Computed values

DFT (r2SCAN) run on A15 Mo3Ge finished: enthalpy of formation = -0.15 eV/atom; vs experiment: formation enthalpy = -21 kJ/mol